non-crystalline GeSe₂, one H2O molecule, one amorphous cell, at the diffusion path's bottleneck, nearest atom 2.05 Å from its center in the gas-free matrix, minimum penetrant–matrix distance H–Se 2.26 Å / r2SCAN+rVV10 (remark: a learned potential made the glass; a lower path may be missing) / hop length d over the migration barrier 4.4 Å / largest shift in position of a glass atom from before to after the hop 0.9 Å / energy barrier for that single jump from its higher-energy side at coarser settings 0.28 eV / single-hop migration barrier from the deeper site (coarser settings) 0.75 eV
Ta3N5 [Cmcm], interstitial Fe / DFT-r2SCAN / Bader charge on Fe for defect charge state q = +4 1.50 e / Bader charge on Fe for defect charge state q = +3 1.52 e / Bader charge on Fe for defect charge state q = +2 1.27 e / Bader charge on Fe for defect charge state q = +1 0.99 e / Bader charge on Fe for defect charge state q = 0 0.71 e
rupture of the Si–N linkage of Si(NH₂)F₂-NHSiH₃, a molecular model of silicon nitride, by HF together with H₃PO₄ in aqueous medium, with 3 extra water molecules treated explicitly, 1 mol L⁻¹ preassembled etchant, via an associative pathway / LC-ωPBE-D3(BJ)/SMD//B3LYP-D4 (remark: this method missed its lab check; probably overstates the barrier, as another protonated group would leave first; ωB97M-V's Si-N barriers are far below those from measured etch rates) / Δ‡G at 25 °C (greatest increase from the reactants or any preceding local minimum) 89.0 kJ mol⁻¹ / log₁₀(k_TST/s⁻¹) per bond (25 °C, [preassociated etchant] = 1 M) -2.8
the reaction 92/5 Ti5Si3(s) + Ti(N(CH3)2)4(g) → 69/5 Ti5Si4(s) + 12 TiH2(s) + 8 TiC(s) + 4 TiN(s) / RPBE//rev-vdW-DF2 (remark: this method missed its lab check, putting depositions too far uphill) / ΔE_elec of reaction -17.96 eV / reaction Gibbs energy at 200 °C with all gaseous species at partial pressures of 1 bar -16.63 eV / reaction Gibbs energy at 300 °C with all gaseous species at partial pressures of 1 bar -15.96 eV / reaction Gibbs energy at 400 °C with all gaseous species at partial pressures of 1 bar -15.27 eV
an extra B atom in amorphous TiN, mean over cells / r2SCAN on a learned potential's geometries (remark: a learned potential made the glass; too high, as those sites weren't relaxed in DFT) / median relative energy of the remaining sites above the ground-state site 2.42 eV
(110)-oriented silicon in which every top surface atom carries one F atom, etch step F2(g) → F (on the site's own Si and its neighbour Si) + F (on the site's own Si), with the surface's Si-Si parted (the first reaction of F2 near the Si-Si back bond of (*Si)(*SiF)SiF2; once the site has reacted with 1 F2), supercell cross-section 1.25 nm² / r2SCAN+rVV10 (remark: its k-points omit Γ, so the gap may be too wide) / HOMO level of the slab before the etch step (E_vac = 0) -7.08 eV / energy of the lowest unoccupied state of the initial slab, referenced to vacuum -5.07 eV
2H-AlN, nearest-neighbor Li_Al–Ge_Al pair, charge 0, spin 1/2, about Cs symmetry, nucleus: Li with 4 N at 1.94 to 2.33 Å, part of the defect, 2.33 Å from the atom with the most spin / PBEsol on HSE06 geometries / isotropic HFCC of ⁷Li -2.59 MHz / ⁷Li dipolar hyperfine coupling T (A∥ = a_iso + 2T) 1.95 MHz / ⁷Li quadrupole coupling constant (QCC) -0.34 MHz / Voronoi atomic spin population ρ 0.024 electrons
reaction Ir(C2H4)2(Cp)* → Ir(C2H4)2* + (Cp)* on Ir(111) precovered with 3.7 NH per nm², cell cross-section 1.61 nm^2 / rev-vdW-DF2 (remark: the layer has a lower arrangement that the search missed; the search may have missed a lower arrangement of the layer; a lower path, on which other bonds change too, may exist; the saddle is mainly another motion than the bond's breaking) / Ir-C bond length in the transition state (breaking bond) 2.17 Å / absolute value of the transition-state imaginary frequency, frozen slab 86 cm⁻¹ / net QTAIM charge on the adsorbate in the transition state 0.04 e / zero-point energy contribution to the forward activation barrier -0.14 eV
polar Pca2₁ HfO₂ with cation-site fractions of 6.25% Sr and 6.25% Mo, unstressed, one Hf₂₈Sr₂Mo₂O₆₄ SQS, uniform polarization inversion, SA-type oxygen displacement across the cation planes, Pbcm structure on the path / HSE06 on r2SCAN+rVV10 geometries / calculated band-gap energy (at the transition state) 3.06 eV
wurtzite ZnO doped with 25% Ca on the cation sites, (0001) thin film, +3% epitaxial strain, one Zn₃₆Ca₁₂O₄₈ SQS supercell, lowest unconstrained path found for ferroelectric switching of 48 f.u. / r2SCAN+rVV10 / volume per cation at the transition state 25.76 Å³ / c/a ratio at the transition state 1.422 / calculated band-gap energy (at the transition state) 1.90 eV
vapor-phase conversion of NbI₅ and TiCl₄ into NbClI₄ and TiCl₃I by exchange of ligands / transition-state theory with Eckart tunneling on ωB97M-V//ωB97X-D3(BJ) (remark: not checked against measurements; overstated, as the saddle lies below the reactants) / log₁₀ of the rate coefficient in cm³ molecule⁻¹ s⁻¹ at 100 °C in the high-pressure limit -15.4 / log₁₀ of the rate coefficient in cm³ molecule⁻¹ s⁻¹ at 200 °C in the high-pressure limit -15.5 / log₁₀ of the rate coefficient in cm³ molecule⁻¹ s⁻¹ at 300 °C in the high-pressure limit -15.5 / log₁₀ of the rate coefficient in cm³ molecule⁻¹ s⁻¹ at 400 °C in the high-pressure limit -15.5
bare Rh(111) slab, Cl atom (bonded to Mo, and to 2 Rh of the surface; one of 2 alike) of intact adsorbed MoOCl4, at a coverage of 1.01/nm² / r2SCAN ΔSCF on r2SCAN+rVV10 geometries (remark: not checked against measurements; at best metastable, as a reacted form is lower) / BE(Cl 2p3/2) + Φ(adsorbate-free surface) − BE(Cl 2p3/2, Cl bonded to Mo in MoOCl₄ gas) -1.82 eV / Cl 2p3/2 BE shift, initial-state part (adsorbate-free surface WF added, reference: Cl bonded to Mo in gas-phase MoOCl₄) 0.77 eV / Cl 2p3/2 BE shift due to final-state effects, referenced to Cl bound to Mo in MoOCl₄ vapor (WF of the adsorbate-free surface added to the BE) -2.59 eV